First-principles data

r2SCAN on HSE06 geometries run on α-quartz O₂Si, sodium interstitial, charge 0, spin 1/2, about C1 symmetry, nucleus: O with 2 Si at 1.60 to 1.61 Å, 3.75 Å from the atom with the most spin (remark: this charge is never the stable one) finished: oxygen-17 quadrupole coupling constant (QCC) = -5.22 MHz, atomic spin population (Voronoi partitioning) = 0.026 electrons